With r²SCAN+rVV10, we obtain for Cs6YS4 (P63mc) an electrons per atom (filled shells, Cs 5p) of 5.9, a band centre from the valence band top (filled shells, Cs 5p) of -10.81 eV, an electrons per atom (filled shells, Y 4d) of 1.9, an electrons per atom (filled shells, S 3p) of 5.2 and a band centre from the valence band top (filled shells, S 3p) of -3.46 eV. Calculations on holes in PdGeS3 (C2/m) with HSE06 with spin–orbit coupling yield a Seebeck coefficient at 300 K (doping 1e+18 per cm³) of 528 μV/K, a Seebeck coefficient at 300 K (doping 1e+19 per cm³) of 331 μV/K, a Seebeck coefficient at 300 K (doping 1e+20 per cm³) of 144 μV/K and a Seebeck coefficient at 300 K (doping 1e+21 per cm³) of 53 μV/K. Calculations on Li4Sc3PuS8 (R-3m) with r²SCAN shifted to the HSE06 gap yield an onset of direct absorption at 10 per μm of 2.71 eV. With r²SCAN+rVV10 with HSE06 band edges, we obtain for hexagonal CuS(0001)/rhombohedral MgPSe3(0001) (remark: this method failed a lab check: a barrier's change between two metals on one substrate) an electron barrier of 0.80 eV and a hole barrier of 2.20 eV.